- WNb2CN2 (11-20) (#187), 4.4 Å thick layer: r²SCAN work function 4.15 eV
- Ti2Pd, (101) film, about 12 Å thick, with Mg for the outermost Ti: PBEsol work function 3.34 eV
- InSn (I41/amd), (110) surface, 6.9 Å film: PBEsol work function 4.07 eV
- Nb2Ta2CN3 (11-20) (#164), 6.1 Å thick layer: r2SCAN+SOC work function 3.78 eV